bare tungsten(110), dichlorobis(cyclopentadienyl)hafnium adsorbed, 1.13 nm² supercell
functional: optB88-vdW//r²SCAN+rVV10
remark: not checked against measurements; the adsorbed molecule has a nearly broken bond
molecular E_ads, negative for exothermic adsorption: -1.59 eV

amorphous SiO2 with 4.1 OH per nm², MoF6 adsorbed on a full inhibitor layer of acetic acid (bound by AcOH + OH* → C2H3O2* + H2O; 3.4 per nm²), 1.45 nm² cell
functional: r²SCAN+rVV10
remark: not checked against measurements; one patch of a glass that a learned potential made; the slab has a lower form
molecular E_ads, negative for exothermic adsorption: -0.53 eV

non-crystalline Al₂O₃ with 7.2 surface OH groups per square nanometer, H2 adsorbed on a full inhibitor layer of CF3COOH (bound by CF3COOH + OH* → C2O2F3* + H2O; 3.6 per nm²), 1.11 nm² supercell
functional: r²SCAN+rVV10
remark: this method missed its lab check on layers' densities and losses; one patch of a glass that a learned potential made; the slab has a lower form
molecular E_ads, negative for exothermic adsorption: -0.14 eV

hydroxylated ZrO₂(-111) in the monoclinic phase, with 4.5 bridging OH/nm², H2O adsorbed on a full inhibitor layer of 3-hexyne (bound by hexyne + H* → C6H11*; 3.0 per nm²), 1.33 nm² supercell
functional: optB88-vdW//r²SCAN+rVV10
remark: r2SCAN+rVV10 missed its lab check on layers' densities and losses
molecular E_ads, negative for exothermic adsorption: -1.18 eV

bare Ru(0001), tetrakis(dimethylamido)titanium adsorbed on a full inhibitor layer of aniline (bound by aniline → C6H6N* + ½ H2; 1.9 per nm²), less one molecule per cell,, 1.57 nm² cell
functional: rev-vdW-DF2//r²SCAN+rVV10
remark: not checked against measurements
molecular E_ads, negative for exothermic adsorption: -2.10 eV

TiN(111) slab with NH groups filling all the positions that would continue the N sublattice, RuO4 adsorbed, 0.93 nm² supercell
functional: optB88-vdW//r²SCAN+rVV10
remark: not checked against measurements; a structure isn't fully relaxed; includes a rearrangement of the surface
molecular E_ads, negative for exothermic adsorption: -2.45 eV

bare molybdenum(110), tricarbonyl(trimethylenemethane)ruthenium adsorbed on a full inhibitor layer of pyridine (bound by pyridine → C5H4N* + ½ H2; 4.6 per nm²), 1.54 nm² supercell
functional: r²SCAN+rVV10
remark: not checked against measurements
molecular E_ads, negative for exothermic adsorption: -0.50 eV

bare copper(111), tetrakis(dimethylamido)titanium adsorbed, 0.88 nm² supercell
functional: r²SCAN+rVV10
remark: crowded by its periodic images
molecular E_ads, negative for exothermic adsorption: -1.53 eV

model of the native oxide film on cobalt, wurtzite CoO(0001) with bridging OH at a surface density of 5.7 nm⁻², bis(ethylcyclopentadienyl)ruthenium adsorbed on a full inhibitor layer of acetic acid (bound by AcOH + OH* → C2H3O2* + H2O; 5.7 per nm²), 1.40 nm² supercell
functional: r²SCAN+rVV10
remark: not checked against measurements
molecular E_ads, negative for exothermic adsorption: -0.65 eV

non-crystalline HfO₂ with 6.7 surface OH groups per square nanometer, tetrakis(ethylmethylamido)hafnium adsorbed on a full inhibitor layer of (dimethylamino)trimethylsilane (bound by SiMe3(NMe2) + H* → SiC3H9* + C2H7N; 2.5 per nm²), less one molecule per cell,, 1.19 nm² supercell
functional: r²SCAN+rVV10
remark: not checked against measurements; crowded by its periodic images; one patch of a glass that a learned potential made
molecular E_ads, negative for exothermic adsorption: -1.21 eV

H-terminated Si(100)-(2×1), one H per surface dimer atom, butanethiol adsorbed, 1.18 nm² supercell
functional: ωB97M-V//r²SCAN+rVV10
remark: not checked against measurements
molecular E_ads, negative for exothermic adsorption: -0.47 eV

amorphous Si₃N₄ with 4.3×10¹⁴ cm⁻² NH₂ and 4.3×10¹⁴ cm⁻² NH, (1-ethyl-1,4-cyclohexadiene)(ethylbenzene)ruthenium adsorbed, 1.16 nm² supercell
functional: rev-vdW-DF2//r²SCAN+rVV10
remark: not checked against measurements; crowded by its periodic images; one patch of a glass that a learned potential made; the slab has a lower form
molecular E_ads, negative for exothermic adsorption: -0.88 eV